First-principles data

| Formula | Symmetry | System | Functional | Remark | Result |
|---|---|---|---|---|---|
| WAl<sub>5</sub> | P6<sub>3</sub>22, #182 | W-site Sn, substitution level 1/8 | DFT-PBEsol | - | N(E) within ~0.4 eV of E<sub>F</sub> 0.312 states/eV per atom |
| MgCd<sub>2</sub>HgSe<sub>4</sub> | Pmm2, #25 | Se-site Sb (next to 2 Cd and 2 Hg), substitution level 1/16 | PBEsol+D3 | - | computed widest DOS gap near the Fermi level E<sub>F</sub> 0.353 eV; computed ε(lowest unoccupied) − ε(highest occupied) 0.000 eV |
| LaAuAgGe<sub>2</sub> | I-4m2, #119 | - | MS-B86bl | doubtful: it includes the strain energy of another functional's geometry | formation enthalpy -0.64 eV atom⁻¹ |
| Ti10PdSb5 | C2 | neutral Ti vacancy (6-fold site), 32-atom cell | DFT-HSE06 | - | N(E) within ~0.4 eV of E<sub>F</sub> 0.603 states/eV per atom |
| Li4SSe | P4/mmm | (101) surface, 16.7 Å film | DFT-r2SCAN | doubtful: the cell may not be fully relaxed | electron affinity (EA) 1.09 eV |
| LiSr<sub>2</sub>AgO<sub>4</sub> | P4/mmm, #123 | neutral antisite Ag on the Li sublattice, 32-atom supercell, referenced to the pure elements | PET-OMat-S+D3(BJ) (machine-learned potential) | - | E<sub>f</sub> 3.29 eV |
| La<sub>2</sub>Rh<sub>2</sub>In<sub>3</sub> | C2/m, #12 | - | MACE-MPA-0 (machine-learned potential) | - | formation enthalpy -0.66 eV atom⁻¹ |
| TiTa<sub>3</sub>W<sub>2</sub>N<sub>6</sub> | P3m1, #156 | neutral N vacancy defect (site 1 of 6), 48-atom supercell, referenced to the pure elements | r²SCAN+rVV10 | doubtful: it includes the strain energy of another functional's geometry | E<sub>f</sub> 4.67 eV |
| Ni2CuBi4 | P21/m | Li substituting for Cu, 1 in 4 | DFT-PBEsol | - | unit-cell edge length a 3.917 Å; b-axis lattice constant 12.58 Å; lattice constant c 6.670 Å; mean distance between the dopant and its 2 nearest neighbours 2.436 Å; ΔV/V (per-atom volumes) 0.499 % |
| Rb<sub>2</sub>H<sub>2</sub>Te | C2/c, #15 | - | DFT-HSE06 | - | formation enthalpy -0.67 eV atom⁻¹ |
| GeS<sub>2</sub> | I-42d, #122 | Ge-site Mn, substitution level 1/10 | mBEEF | doubtful: it includes the strain energy of another functional's geometry | energy of substitution 0.73 eV |
| NaLiBe2As2 | P-3m1 | neutral As-on-Be antisite, 54-atom cell | DFT-r2SCAN | - | mean radial displacement of the defect's first coordination shell (positive outward) 0.202 Å; maximum host-atom displacement 0.321 Å |